Computed values

* CdGeP₂ chalcopyrite, substitutional scandium impurity at the cadmium site (Sc(Cd)), 1-in-8 replacement: optPBE-vdW (remark: doubtful) total spin moment per cell 0.405 μ_B, max. atomic spin moment ms 0.134 μ_B
* Ag₂AsOF₅ (space group #44), substitutional nitrogen impurity at the oxygen site (N(O)), 1-in-4 replacement: r2SCAN total spin moment per cell 1 μ_B, max. atomic spin moment ms 0.641 μ_B
* LiScPdSn (space group F-43m), neutral Sc-on-Li antisite, 32-atom cell: r2SCAN total spin moment per cell 1.986 μ_B, max. atomic spin moment ms 0.680 μ_B
* Co₂AsO₄Cl (space group #11), substitutional silicon impurity at the arsenic site (Si(As)), 1-in-4 replacement: PBEsol total spin moment per cell 25 μ_B, max. atomic spin moment ms 2.529 μ_B